sodium ytterbium selenide (NaYbSe2) (P63/mmc) by HSE -> density 5.863 g/cc, average nearest-neighbor distance ⟨dNN⟩ 2.874 Å, unit-cell edge length a 4.039 Å, c-axis length 14.20 Å, ⟨d⟩ from the Na site to its 6 NNs 3.056 Å
hafnium tin manganese nitride (HfSnMnN) (Cmcm) by r²SCAN+rVV10 -> density 8.738 g/cc, average nearest-neighbor distance ⟨dNN⟩ 2.109 Å, unit-cell edge length a 3.091 Å, cell length b 25.45 Å, c-axis length 3.539 Å, ⟨d⟩ from the Mn site to its 2 NNs 2.038 Å
Rh-Cu-Al compound RhCuAl4 (C2/m) by r²SCAN -> density 5.414 g/cc, average nearest-neighbor distance ⟨dNN⟩ 2.612 Å, unit-cell edge length a 8.570 Å, cell length b 3.571 Å, c-axis length 5.852 Å, β (conventional cell) 110.0 deg
Fe-Mn-Pt-Ni compound FeMn2PtNi4 (Pmmm) by r²SCAN (remark: not the ground state) -> density 10.12 g/cc, average nearest-neighbor distance ⟨dNN⟩ 2.527 Å, unit-cell edge length a 3.458 Å, cell length b 3.768 Å, c-axis length 7.503 Å, ⟨d⟩ from the Mn site to its 12 NNs 2.590 Å
gahnite (ZnAl2O4), uniaxially strained by +0.5% along [110] by HSE -> density 4.592 g/cc, average nearest-neighbor distance ⟨dNN⟩ 1.917 Å, shortest center-to-vertex distance in the O coordination polyhedron 1.910 Å, longest O bond length in the first coordination shell 1.956 Å, strain averaged over the two transverse directions -0.143 %; vs expt.: unstrained ZnAl2O4 (gahnite, Fd-3m): density 4.62 g/cm³
palladium telluride (PdTe) (Fm-3m), +1% (001) biaxial strain by r²SCAN -> density 8.857 g/cc, average nearest-neighbor distance ⟨dNN⟩ 2.772 Å, shortest center-to-vertex distance in the Pd coordination polyhedron 2.772 Å, longest Pd bond length in the first coordination shell 2.813 Å, perpendicular strain ε⊥ along the (001) normal -0.474 %; vs expt.: unstrained PdTe (kotulskite, nickeline type, P63/mmc): density 9.18 g/cm³
Ti-Ru-Ni compound TiRu2Ni (P4/mmm) by r²SCAN -> density 9.735 g/cc, average nearest-neighbor distance ⟨dNN⟩ 2.638 Å, unit-cell edge length a 3.784 Å, c-axis length 3.677 Å, ⟨d⟩ from the Ti site to its 12 NNs 2.651 Å
Cr4Co2CAs (P-3m1) by GGA-PBEsol -> density 7.912 g/cc, average nearest-neighbor distance ⟨dNN⟩ 2.230 Å, unit-cell edge length a 2.682 Å, c-axis length 13.90 Å, ⟨d⟩ from the Co site to its 12 NNs 2.568 Å
Mg2ZrMoN4 (P2/m) by r²SCAN -> density 5.712 g/cc, average nearest-neighbor distance ⟨dNN⟩ 2.173 Å, unit-cell edge length a 5.357 Å, cell length b 3.075 Å, c-axis length 5.449 Å, β (conventional cell) 109.1 deg
MgSn2Sb2 (R-3m) by r²SCAN -> density 5.897 g/cc, average nearest-neighbor distance ⟨dNN⟩ 2.973 Å, unit-cell edge length a 4.312 Å, c-axis length 26.50 Å, ⟨d⟩ from the Sb site to its 6 NNs 3.001 Å
C14H12N2Te4 (P-1), P = 2 GPa by r²SCAN+D3(BJ) -> density 3.243 g/cc, average nearest-neighbor distance ⟨dNN⟩ 1.238 Å, average distance from the Te site to its first coordination shell 2.084 Å
ordered In0.2Al0.4Ga0.4Sb (Cm), Cm ordered phase by HSE -> density 5.073 g/cc, average nearest-neighbor distance ⟨dNN⟩ 2.671 Å, unit-cell edge length a 7.614 Å, cell length b 21.98 Å, c-axis length 7.613 Å, β (conventional cell) 109.5 deg
Bi2Ge2O7 (Fd-3m), -1.2% uniaxial strain along [001] by HSE -> density 8.650 g/cc, average nearest-neighbor distance ⟨dNN⟩ 1.999 Å, shortest center-to-vertex distance in the O coordination polyhedron 1.924 Å, longest O bond length in the first coordination shell 2.192 Å, strain averaged over the two transverse directions 0.366 %
Ni-Co-Al compound Ni2CoAl3 (Cmmm) by r²SCAN -> density 6.156 g/cc, average nearest-neighbor distance ⟨dNN⟩ 2.460 Å, unit-cell edge length a 4.049 Å, cell length b 12.15 Å, c-axis length 2.820 Å, ⟨d⟩ from the Ni site to its 14 NNs 2.633 Å
ordered Ta0.625Nb0.375 (Im-3m) by r²SCAN -> density 13.62 g/cc, average nearest-neighbor distance ⟨dNN⟩ 2.862 Å, unit-cell edge length a 6.609 Å, ⟨d⟩ from the Nb site to its 8 NNs 2.862 Å
V3Si5C8 (P3m1) by r²SCAN -> density 3.713 g/cc, average nearest-neighbor distance ⟨dNN⟩ 1.900 Å, unit-cell edge length a 3.109 Å, c-axis length 20.80 Å, ⟨d⟩ from the V site to its 4 NNs 1.967 Å
C10F4N4S4 (P21/c) by r²SCAN+D3(BJ) -> density 2.023 g/cc, average nearest-neighbor distance ⟨dNN⟩ 1.395 Å, unit-cell edge length a 5.907 Å, cell length b 5.519 Å, c-axis length 19.67 Å, β (conventional cell) 103.2 deg
Nb2RuAg3 (P63/mmc) by GGA-PBEsol -> density 10.08 g/cc, average nearest-neighbor distance ⟨dNN⟩ 2.696 Å, unit-cell edge length a 5.083 Å, c-axis length 8.988 Å, ⟨d⟩ from the Ag site to its 12 NNs 2.847 Å
ordered Lu2Sn0.5Si0.5S (I-4m2) by GGA-PBEsol -> density 8.636 g/cc, average nearest-neighbor distance ⟨dNN⟩ 2.736 Å, unit-cell edge length a 5.610 Å, c-axis length 11.13 Å, ⟨d⟩ from the Lu site to its 6 NNs 2.798 Å
MgTaPt6 (P4/mmm) by GGA-PBEsol -> density 18.83 g/cc, average nearest-neighbor distance ⟨dNN⟩ 2.757 Å, unit-cell edge length a 3.940 Å, c-axis length 7.814 Å, ⟨d⟩ from the Pt site to its 12 NNs 2.778 Å
Hf-Fe compound HfFe5 (F-43m), -1% (001) biaxial strain by GGA-PBEsol -> density 10.27 g/cc, average nearest-neighbor distance ⟨dNN⟩ 2.464 Å, shortest center-to-vertex distance in the Hf coordination polyhedron 2.753 Å, longest Hf bond length in the first coordination shell 2.886 Å, perpendicular strain ε⊥ along the (001) normal 0.925 %
BaCaLi2Bi4 (Imma) by r²SCAN -> density 6.968 g/cc, average nearest-neighbor distance ⟨dNN⟩ 3.032 Å, unit-cell edge length a 6.561 Å, cell length b 6.728 Å, c-axis length 22.18 Å, ⟨d⟩ from the Li site to its 8 NNs 3.078 Å
Ca4Hf3TiO11 (Pm) by r²SCAN -> density 6.064 g/cc, average nearest-neighbor distance ⟨dNN⟩ 2.084 Å, unit-cell edge length a 5.586 Å, cell length b 5.643 Å, c-axis length 7.991 Å, β (conventional cell) 90.90 deg
indium gallium aluminum arsenide (InGa4Al2As7) (R3m) by r²SCAN -> density 4.889 g/cc, average nearest-neighbor distance ⟨dNN⟩ 2.464 Å, unit-cell edge length a 4.053 Å, c-axis length 69.64 Å, ⟨d⟩ from the As site to its 4 NNs 2.485 Å
V-Cu compound VCu3 (P63/mmc) by r²SCAN (remark: not the ground state) -> density 8.088 g/cc, average nearest-neighbor distance ⟨dNN⟩ 2.569 Å, unit-cell edge length a 5.216 Å, c-axis length 4.209 Å, ⟨d⟩ from the Cu site to its 12 NNs 2.595 Å
ZrSeTe (P3m1) by r²SCAN+D3(BJ) -> density 5.836 g/cc, average nearest-neighbor distance ⟨dNN⟩ 2.759 Å, unit-cell edge length a 3.886 Å, c-axis length 6.479 Å, minimum pair distance r_min around Zr sites 2.683 Å
KAg3ZnC6N6 (P312) by HSE -> density 2.824 g/cc, average nearest-neighbor distance ⟨dNN⟩ 1.485 Å, unit-cell edge length a 7.101 Å, c-axis length 7.865 Å, ⟨d⟩ from the Zn site to its 6 NNs 2.157 Å
AuCu2AsSe4 (P-42m) by GGA-PBEsol -> density 7.519 g/cc, average nearest-neighbor distance ⟨dNN⟩ 2.501 Å, unit-cell edge length a 5.371 Å, c-axis length 5.474 Å, ⟨d⟩ from the Au site to its 6 NNs 2.667 Å
Ti-Zn-Au compound TiZnAu (I4mm) by GGA-PBEsol -> density 10.97 g/cc, average nearest-neighbor distance ⟨dNN⟩ 2.718 Å, unit-cell edge length a 2.979 Å, c-axis length 10.58 Å, ⟨d⟩ from the Zn site to its 10 NNs 2.774 Å
ordered In0.8Ga0.2As0.8P0.2 (R3m) by r²SCAN -> density 5.320 g/cc, average nearest-neighbor distance ⟨dNN⟩ 2.569 Å, unit-cell edge length a 4.231 Å, c-axis length 51.93 Å, ⟨d⟩ from the P site to its 4 NNs 2.539 Å
HfSi3C4 (Amm2), Imm2 order with 42% unlike pairs by HSE -> density 5.538 g/cc, average nearest-neighbor distance ⟨dNN⟩ 1.916 Å, unit-cell edge length a 3.183 Å, cell length b 6.454 Å, c-axis length 9.072 Å
NbPt2SSe5 (P3m1) by r²SCAN+D3(BJ) -> density 7.836 g/cc, average nearest-neighbor distance ⟨dNN⟩ 2.517 Å, unit-cell edge length a 3.616 Å, c-axis length 17.03 Å, ⟨d⟩ from the Nb site to its 6 NNs 2.623 Å